With rev-vdW-DF2, we obtain for Ag2Sr2Ge (C2/c) (remark: doubtful: it includes the strain energy of another functional's geometry) a heat of formation of -0.37 eV per atom.
With HISS, we obtain for RuCo2AlC (P4/mmm) a density of electronic states g(E) within roughly 0.4 eV on either side of the Fermi level of 0.215 states/eV per atom, a DOS spin polarization near EF of 19.86 % and a highest spin magnetic moment among all atomic sites of 1.587 Bohr magnetons.
Calculations on a neutral Ca vacancy defect (Vac_Ca) in CuPdLaCa (F-43m) (cell size N_atoms = 32) with r2SCAN meta-GGA yield a density of electronic states g(E) within roughly 0.4 eV on either side of the Fermi level of 0.636 states/eV per atom.
Calculations on Hg3CdS3Se (Amm2) with GGA-PBEsol yield an average volume per atom of 26.2 Å^3/atom.
Calculations on InAuLu (P31m) with HISS yield a density of electronic states g(E) within roughly 0.4 eV on either side of the Fermi level of 0.238 states/eV per atom.
With HSE06 hybrid DFT, we obtain for Bi3YC6N12 (R3) a mixing energy relative to Y2C3N6 and Bi2C3N6 in the R-3c structure of -1.313 meV atom⁻¹.
With HISS, we obtain for the (10-11) surface of ScTi3In3 (P63/m) (7.8 Å film) a workfunction of 3.89 eV.
With r2SCAN meta-GGA, we obtain for a Pb dopant on an In site (Pb_In) in In2Sc2La2O (I4/mmm) (1 of 10 replaced) an a-axis lattice constant of 4.548 Å, a unit cell dimension c of 16.85 Å, a ⟨dNN⟩ (dopant site, 9-fold coordination) of 3.257 Å and a change in average atomic volume of 0.001 %.
With TM, we obtain for a neutral In-on-Pd antisite in Sc4Pd2CuIn (R-3m) (32-atom cell, from the pure elements) (remark: doubtful: it includes the strain energy of another functional's geometry) a formation enthalpy of 0.69 eV.
With DFT-LDA, we obtain for RhAgRb2Cl6 (P-3m1) (remark: doubtful: it includes the strain energy of another functional's geometry) a heat of formation of -1.41 eV per atom.
With r2SCAN+SOC, we obtain for an Ag dopant on a vanadium site (Ag_V) in A15 SnV3 (1 of 24 replaced) a density of electronic states g(E) within roughly 0.4 eV on either side of the Fermi level of 1.019 states/eV per atom.
With GGA-PBEsol, we obtain for MoPAs(110) surface (C2/m) (t_film = 5.9 Å) a workfunction of 4.79 eV.
Calculations on Hf2SnN4 (Cmcm) with mTASK yield a reciprocal of the direction-averaged inverse hole effective mass of 0.468 m₀.
Calculations on a Mg dopant on a Co site (Mg_Co) in cubic Laves phase Co2Ti (1 of 16 replaced) with HSE06 hybrid DFT yield an energy of substitution of 0.74 eV.
Calculations on La4Sn3 (I-43d) with HSE06 hybrid DFT yield a VRH Poisson's ratio of 0.246.
Calculations on a neutral Ga vacancy defect (Vac_Ga) (site 2 of 5) in Ga12TiY3 (P4/mmm) (cell size N_atoms = 32) with r2SCAN meta-GGA yield a density of electronic states g(E) within roughly 0.4 eV on either side of the Fermi level of 0.367 states/eV per atom.
With HSE06 hybrid DFT, we obtain for SrCeI4 (C2/c) a highest spin magnetic moment among all atomic sites of 0.997 Bohr magnetons.
Calculations on EuLi2GeS4(100) surface (I-42m) (t_film = 13.0 Å) with HISS yield an EA of 4.03 eV.
With GGA-PBEsol, we obtain for Ag3Ni2Co3 (Cmmm) a heat of formation of 0.38 eV per atom.
With HSEsol, we obtain for Al2RhRu(110) surface (Fm-3m) (t_film = 10.5 Å) (remark: doubtful) a density of electronic states g(E) within roughly 0.2 eV on either side of the Fermi level of 0.224 states/eV per atom.
Calculations on InCuAgPd2(11-20) surface (R3m) (t_film = 7.2 Å) with r2SCAN meta-GGA yield an average nearest-neighbor distance of 2.598 Å, an extent of the slab's atomic coordinates along the surface normal of 7.134 Å and a min. internuclear distance of 2.440 Å.
With rVV10, we obtain for a Cu dopant on a Fe site (Cu_Fe) in ZrFeBr6 (C2/m) (1 of 4 replaced) an energy of substitution of 0.71 eV.
With HSEsol, we obtain for Pd7Pt3(100) surface (C2/m) (t_film = 13.7 Å) (remark: doubtful: it includes the strain energy of another functional's geometry) a surface energy σ of 2.05 J m-2.
Calculations on Mg2RhSi (P63/mmc) with HSE03 yield a density of electronic states g(E) within roughly 0.2 eV on either side of the Fermi level of 0.195 states/eV per atom.